DFT results

* N on O's site with added F near the interface of amorphous SiO2 on amorphous InGaZnO4 (model 2), 3.5 Å into the amorphous InGaZnO4 from interface 1: HSE (remark: one site in one model; includes a wider rearrangement of the stack; an unsure charge correction; not checked against measurements) reaction energy for defect passivation using F$_2$ molecules as source or sink of atoms, Fermi level at the middle of the amorphous InGaZnO$_4$ band gap (exothermic negative) -5.88 eV, DFT reaction energy of HF passivation with 1/2 H$_2$ by-product, E$_F$ at mid-gap in amorphous InGaZnO$_4$ (negative values exothermic) -2.98 eV
* a Si dangling bond (backed by three O) with added F near the interface of SiO2 on Si(110), 4.3 Å into the amorphous SiO2 from interface 2: HSE (remark: one site in one model; the site was built around H, so may be tight; a lower structure may be missing; not checked against measurements) energy of passivation with F$_2$ molecules as the source or sink of atoms (E$_F$ midway between the Si VBM and CBM, negative if exothermic) -5.85 eV, ΔE$_{rxn}$ for passivation (HF in, 1/2 H$_2$ out, E$_F$ at Si midgap, neg. = exothermic) -2.94 eV
* O vacancy with added F near the amorphous Al$_2$O$_3$/amorphous InGaZnO$_4$ interface, in the amorphous InGaZnO$_4$, 2.5 Å away from interface 2: HSE (remark: one site in one model; a nearby site is lower; a lower state of another sort isn't counted; a lower structure may be missing; not checked against measurements) reaction energy for defect passivation using F$_2$ molecules as source or sink of atoms, Fermi level at the middle of the amorphous InGaZnO$_4$ band gap (exothermic negative) -3.18 eV, DFT reaction energy of HF passivation with 1/2 H$_2$ by-product, E$_F$ at mid-gap in amorphous InGaZnO$_4$ (negative values exothermic) -0.28 eV
* V_O + 2 F near the a-Al$_2$O$_3$/a-InGaZn$_4$O$_7$ interface, in the amorphous InGaZn$_4$O$_7$, 1.0 Å away from interface 1: HSE (remark: one site in one model; a lower structure may be missing; not checked against measurements) reaction energy for defect passivation using F$_2$ molecules as source or sink of atoms, Fermi level at the middle of the amorphous InGaZn$_4$O$_7$ band gap (exothermic negative) -5.06 eV, reaction energy of defect + 2 HF → passivated defect + H$_2$ (negative if exothermic), Fermi level at mid-gap of amorphous InGaZn$_4$O$_7$ 0.75 eV